Computed values

crystal	space group	functional	remark	result
AlMoI2Br4	Pmc21	r2SCAN+U+rVV10	-	max. atomic moment 2.26 μ_B; saturation magnetization 0.00 T; magnetic energy difference ΔE = E<sub>other</sub> − E<sub>FM</sub> (lowest-energy other order) -138 meV per magnetic atom
O4 Os1 Rb2	P-62m	DFT (r2SCAN)	-	max. atomic moment 0.62 μ_B; saturation magnetization 0.00 T; magnetic energy difference ΔE = E<sub>other</sub> − E<sub>FM</sub> (lowest-energy other order) -189.3 meV per magnetic atom
Co4 Mn2 Si1 Sn1	P4/mmm	DFT (PBE)	-	max. atomic moment 3.26 μ_B; saturation magnetization 1.19 T; abs(P(E<sub>F</sub>)) 100 %; magnetic energy difference ΔE = E<sub>other</sub> − E<sub>FM</sub> (lowest-energy other order) 120 meV per magnetic atom
Cu3 K1 O6 Pd1	R-3m	DFT (r2SCAN)	the magnetic order is undecided	max. atomic moment 0.42 μ_B; saturation magnetization 0.12 T; abs(P(E<sub>F</sub>)) 100 %; magnetic energy difference ΔE = E<sub>other</sub> − E<sub>FM</sub> (lowest-energy other order) 0.0 meV per magnetic atom